Calculated properties

With DD-r²SCANH, we obtain for Ge substituting for Ta in beta-Li3TaO4 (space group C2/c) (1 in 4) a calculated energy gap between occupied and unoccupied states of 3.598 eV, a cell spin magnetic moment of 1 Bohr magnetons and a largest atomic spin magnetic moment of 0.482 Bohr magnetons. With vdW-DF-cx, we obtain for an Ag5Al4(100) slab (space group #139) (d_slab = 8.7 Å) (remark: doubtful: it includes the strain energy of another functional's geometry) a specific surface energy of 1.30 J/m^2. With PET-MAD-S 1.6 (machine-learned potential), we obtain for a Cd4S3Te(010) slab (space group #8) (d_slab = 10.6 Å) a specific surface energy of 0.30 J/m^2. Calculations on an AgBi2S3Cl(010) slab (space group #11) (d_slab = 9.9 Å) with DFT (LDA) yield an electron affinity χ of 4.24 eV. With DFT-PBEsol, we obtain for Pt3Pd2Ga (space group C2/m) a Debye temperature from elastic constants of 261.9 K. Calculations on MgSbAs (space group #36) with hybrid DFT (HSE06) (remark: doubtful: it includes the strain energy of another functional's geometry) yield a formation enthalpy of -0.27 eV per atom. Calculations on a neutral S-on-Te antisite in Zn3S2Te (space group Imm2) (30-atom cell, from the pure elements) with DFT (r2SCAN) yield a formation energy of -0.88 eV. Calculations on a Zn-on-Hg substitution (ZnHg) in Cd5HgS3Se3 (space group #156) (substitution level 1/4) with OFR2 yield a calculated maximum gap around the Fermi energy of 0.488 eV and a calculated energy gap between occupied and unoccupied states of 0.488 eV.